Formula  Space group  System  Theory  Remark  Result
MoCu  P4/mmm  (110) surface, 9.0 Å film  r2SCAN  -  density of states within about 0.2 eV of the Fermi level 1.139 states/eV per atom
Na2Tl6TeBr7  Imm2  close pair  PBEsol  -  lattice constant a 12.99 Å; lattice constant b 18.92 Å; lattice constant c 8.786 Å; shortest distance between the two Te atoms 2.799 Å
KZnP  P63/mmc  (11-20) surface, 4.0 Å film  PBEsol  -  surface energy 0.5 J/m2
L12 NbRh3  -  (111) surface, 4.4 Å film  mBEEF  doubtful: it includes the strain energy of another functional's geometry  surface energy 2.3 J/m2
β-CaB2H8  P42/m  neutral interstitial H (H_i), 44-atom cell, from the pure elements  r2SCAN  doubtful: it includes the strain energy of another functional's geometry  defect formation energy 3.1 eV
MgLaNi2Si2  P-3m1  (11-20) surface, 6.1 Å film  SevenNet-l3i5 (machine-learned potential)  -  surface energy 1.2 J/m2
Sn5PbSiO8  P-4m2  middle pair  LC-ωPBE  -  calculated widest gap near the Fermi level 6.565 eV; calculated gap between filled and empty levels 6.565 eV
Ti3Nb3Ge4  C2  Ga substituting for Ge (site 2 of 3), 1 in 12  r2SCAN  -  substitution energy 0.3 eV
ScPtSn  P63mc  (11-20) surface, 9.0 Å film  HSE12  -  work function 4.4 eV
KNa2P  Pmmn  -  HSE12  -  mean electron mass 0.16 m_e
NaMgSb  P4/nmm  Ag dopant on a Mg site (Ag_Mg), 1 in 16  LDA  doubtful: it includes the strain energy of another functional's geometry  substitution energy 0.9 eV
AgCu2Al4  R-3m  -  r2SCAN  -  lattice constant a 2.781 Å; lattice constant c 46.38 Å